Simulation summary

DFT-r2SCAN predicts that the 193Ir Mössbauer parameters of Mg2Zr3NiIr2Al [Amm2] has an isomer shift against Ir metal (Ir) of 2.12 mm/s.
DFT-r2SCAN gives BaNiIn6 [P4/mmm] an elastic constant (C11) of 88.8 GPa, an elastic constant (C12) of 29.4 GPa, an elastic constant (C13) of 37.8 GPa, an elastic constant (C33) of 91.6 GPa, an elastic constant (C44) of 25.7 GPa and an elastic constant (C66) of 31.0 GPa.
DFT-r2SCAN gives PdGa2Al [Cmcm] a mean Bader charge (Pd) of -1.74 e, a mean Bader charge (Ga) of 0.14 e and a mean Bader charge (Al) of 1.46 e.
r2SCAN+rVV10 predicts that C6H7NS [Pc] has a mean electron effective mass of 1.50 m_e.
DFT-r2SCAN predicts that PdGeF6 [P-31c] has a volume of 12 Å³/atom.
DFT-r2SCAN gives YPt7 [Fm-3m] a mean Bader charge (Y) of 1.79 e and a mean Bader charge (Pt) of -0.26 e.
DFT-r2SCAN predicts that Ti2NiCu [P4/mmm] has a reflectance (450 nm) of 44 %, a reflectance (550 nm) of 39 %, a reflectance (633 nm) of 39 % and a reflectance (650 nm) of 41 %.
DFT-HSE06 predicts that Li3Y2AcS6 [C2/m] has a calculated band gap of 3.1 eV.
DFT-r2SCAN gives CeRhZn [Pnma] a states at the Fermi level per eV per atom of its element (Ce 5d) of 0.59, a states at the Fermi level per eV per atom of its element (Ce 4f) of 1.57, a states at the Fermi level per eV per atom of its element (Rh 4d) of 0.18 and a states at the Fermi level per eV per atom of its element (Zn 3d) of 0.007.
DFT-r2SCAN gives ZrFe4As2 [P42/mnm] a formation energy of -0.3 eV/atom.
DFT-r2SCAN predicts that GdTi6Sn4 [R-3m] has a mean Bader charge (Gd) of 1.40 e, a mean Bader charge (Ti) of 0.83 e and a mean Bader charge (Sn) of -1.60 e.
r2SCAN+rVV10 shifted to the HSE06 gap predicts that CoAu3(NH3)6(CN)6·2H2O [P-1] has an onset of direct absorption at 1 per μm of 3.75 eV, a calculated onset above band gap of 0.10 eV, an onset of direct absorption at 10 per μm of 4.01 eV, a direct absorption at 589 nm of 0.00 per μm and an efficiency of an ideal solar cell 0.5 μm thick by direct absorption of 0.5 %.
r2SCAN+rVV10 predicts that C8H14CuO12 [P21] has an electrons per atom (filled shells, O 2p) of 4.7 and a band centre from the valence band top (filled shells, O 2p) of -4.10 eV.
DFT-r2SCAN predicts that Ca2Pt4Ga3As [P-4m2] has a mean Bader charge (Ca) of 1.46 e, a mean Bader charge (Pt) of -1.11 e, a mean Bader charge (Ga) of 0.53 e and a mean Bader charge (As) of -0.09 e.
r2SCAN+rVV10 predicts that the 119Sn Mössbauer parameters of tin sesquiselenide [P-3m1] has an isomer shift against CaSnO3 or SnO2 (Sn) of 2.52 mm/s, a quadrupole splitting (Sn) of 0.06 mm/s, a field gradient Vzz (Sn) of -0.75 ×10²¹ V/m² and a field gradient's asymmetry (Sn) of 0.00.
r2SCAN+SOC gives CoRh4Ge2 [R-3m] an orbital moments (spins along c, Co) of 0.099 μB and an orbital moments (spins along a, Co) of 0.101 μB.
DFT-r2SCAN predicts that Ba3Rh2In [P21/c] has a plasma frequency of 1.23 eV, a rms Fermi velocity of 2.12 ×10⁵ m/s, a resistivity times mean free path of 74.2 ×10⁻¹⁶ Ω m², a lowest plasma frequency of 1.09 eV, a highest plasma frequency of 1.38 eV and a resistivity times mean free path along best axis of 59.3 ×10⁻¹⁶ Ω m².
DFT-r2SCAN gives MgIr3(SO4)6 [R3] a formation energy of -1.3 eV/atom.
r2SCAN+rVV10 gives Ba3PdAs4 [Immm] a bulk modulus of 51 GPa.
DFT-r2SCAN gives AlCr3VS8 [R3m] a largest spin moment within a sphere of 2.61 μB.
r2SCAN+rVV10 predicts that C7H4Ag2O6S [C2/c] has an electron density of states mass of 5.5 m_e, an effective density of conduction states at 300 K of 3.3e+20 per cm³, a distance to the next conduction band of 0.00 eV, a hole mass of 5.4 m_e, a hole density of states mass of 8.6 m_e and an effective density of valence states at 300 K of 6.4e+20 per cm³.
DFT-r2SCAN predicts that Ti3Sn [Pm-3m] has a wavelength (dip in reflectance) of 400 nm and a reflectance (dip in reflectance) of 41 %.
r2SCAN+U predicts that Rb3Li2UCl9 [P-3m1] has a hole mass (in the ab plane) of 11 m_e.
DFT-r2SCAN gives Y4Mg3Pt2 [P2/m] a plasma frequency of 2.97 eV, a rms Fermi velocity of 3.56 ×10⁵ m/s, a resistivity times mean free path of 21.1 ×10⁻¹⁶ Ω m², a lowest plasma frequency of 2.38 eV, a highest plasma frequency of 3.39 eV and a resistivity times mean free path along best axis of 17.3 ×10⁻¹⁶ Ω m².